DFT results

Within r²SCAN on HSE06 geometries, N on O's site next to a vacancy of Mg in MgO (Fm-3m) (charge -1, spin 1, about C2v symmetry, nucleus: Mg with 5 O at 2.03 to 2.15 Å and 1 N at 2.19 Å, 2.19 Å from the atom with the most spin, mean of 4 alike) is found to have a CQ(²⁵Mg) of -2.63 MHz and a ∫(ρ↑ − ρ↓) dV over the atom's Voronoi cell of 0.006 electrons.
Within r²SCAN on HSE06 geometries, Mg on Hf's site next to interstitial H in HfO2 (Pca21) (charge 0, spin 1/2, about C1 symmetry, nucleus: Mg with 7 O at 2.05 to 2.41 Å and 1 H at 2.16 Å, part of the defect, 2.1 Å from the atom with the most spin) (remark: this charge is never the stable one; the electron may be partly the host's own) is found to have a CQ(²⁵Mg) of 7.43 MHz and a ∫(ρ↑ − ρ↓) dV over the atom's Voronoi cell of -0.005 electrons.